Computed values

hexagonal UIrSn (P-62m), Fe<sub>Ir</sub> (next to 6 Sn and 3 U), doped with 16.7% iron | DFT-PBEsol | lattice parameter a 7.226 Å | unit-cell parameter c 3.990 Å | average distance from the impurity site to the 9 nearest atoms 2.752 Å | change in average atomic volume -1.738 %
tetragonal Mg<sub>2</sub>NbRh<sub>4</sub>In (P4/mmm) | DFT-r2SCAN | lattice parameter a 4.379 Å | unit-cell parameter c 6.423 Å
monoclinic Ta<sub>2</sub>GeO<sub>6</sub> (Cc), S<sub>O</sub> (site 4 of 6), 1 of 24 replaced | DFT-HSE06 | lattice parameter a 17.16 Å | b 4.937 Å | unit-cell parameter c 5.614 Å | average distance from the impurity site to the 3 nearest atoms 2.372 Å | change in average atomic volume 4.155 %
tetragonal Hf<sub>3</sub>ZrC<sub>4</sub> (P4/mmm) | DFT-r2SCAN | lattice parameter a 3.294 Å | unit-cell parameter c 9.318 Å | ρ 11.08 g/cm^3 | average nearest-neighbour interatomic distance 2.318 Å | separation of the closest pair of atoms 2.311 Å